First-principles data

crystal & system & theory & remark & result \\
\hline
amorphous Si3N4 film surface with NH2 and NH site densities of 4.3 and 4.3 nm⁻², respectively & reaction N-H* + Hf(NMe2)4 → N-Hf(NMe2)3* + HNMe2 (Hf(NMe2)4 = tetrakis(dimethylamido)hafnium) at a full inhibitor layer of hexafluoroacetylacetone (enol) (bound by Hhfac + NH2* → C5HO2F6* + NH3; 1.7 per nm²), supercell area of 1.16 nm² & optB88-vdW//r2SCAN+rVV10 & not checked against measurements; its edge-sharing tetrahedra may be unusually reactive; one patch of a glass that a learned potential made; the slab has a lower form & transition-state energy referenced to the reactants at infinite separation 1.10 eV; activation barrier relative to the adsorbed state 2.09 eV; change in transition-state energy due to the inhibitor (inhibited − uninhibited, most favorable site on each) 2.04 eV; net reaction energy with reactants and products at infinite separation 1.42 eV \\
Ru(0001) with 1.0 F per nm² on its terrace & etch step *RuF4 + *F → RuF5(g) (the Ru is an adatom, and takes F from the terrace), 1.01 nm² cell & rev-vdW-DF2//r2SCAN+rVV10 & not checked against measurements; other bonds change too & barrier for the reverse step, starting from the adsorbed products 0.77 eV \\